When InAsO4 (Cmmm) is calculated with r²SCAN (remark: doubtful), the ε(0) is 17.0.